Formula, Symmetry, System, Functional, Directionally averaged hole effective mass (harmonic mean) [m_e]
trigonal CdPbSe2, No. 156, -, PBEsol, 0.605
orthorhombic LiGaBr4 (lithium tetrabromogallate), No. 65, on the lattice of LiAlBr4, LDA (VWN), 1.010